DFT results

We ran PET-OMAD-S (machine-learned potential) on WSnO4 (P4/mmm) (+2.4% biaxial strain parallel to (110)) and found that its strain-induced change in total energy is 18.13 meV atom⁻¹ and its average of the two in-plane principal stresses (tension taken as positive) is 10.86 GPa.
We ran r2SCAN on WO2 (P42/mnm) (with the lattice vectors of SnO2) (remark: without LO-TO splitting) and found that its highest phonon wavenumber at q = 0 (without LO–TO splitting) is 596 1/cm.
When SrCaRuO4 (I4mm) is calculated with PBEsol, the cell length a is 3.799 Å, the c lattice constant is 12.39 Å, the calculated density is 5.439 g/cm^3 and the ⟨d_NN⟩ is 2.058 Å.
When TaNbMo2 (P2/m) is calculated with PBEsol, the atomic volume is 16 Å³/atom.
We ran PBEsol on Mg2SSe (Cm) and found that its calculated density is 2.732 g/cm^3, its ⟨d_NN⟩ is 2.480 Å, its cell length a is 15.00 Å, its unit cell dimension b is 4.123 Å, its c lattice constant is 7.135 Å and its ∠(a, c) of the conventional cell is 118.4 °.
When GaAlBSb3 (P3m1) is calculated with PET-MAD-S 1.6 (machine-learned potential), the bulk modulus B_0 is 60 GPa.
When WS2 (Pa-3) is calculated with LDA (VWN), the density of electronic states g(E) within roughly 0.4 eV on either side of the Fermi level is 1.025 states/eV per atom.
When MgCdZn2S4 (Pm) is calculated with MACE-MPA-0+D3(BJ) (machine-learned potential) (remark: without LO-TO splitting), the highest phonon wavenumber at q = 0 (without LO–TO splitting) is 346 1/cm.
We ran PBE+D3(BJ) on SnSeS (P-3m1) and found that its atomic volume is 24 Å³/atom.
When NbMoCr2Al2C2 (P3m1) is calculated with LDA, the E_form is -0.3 eV per atom.
We ran PBEsol+SOC on a sheet of H2CdO2 (+1% biaxial strain in its plane) and found that its conduction band minimum below the vacuum level is 2.1 eV.
When GaAlP2 (P-4m2) is calculated with SevenNet-l3i5 (machine-learned potential), the E_form is -0.5 eV per atom.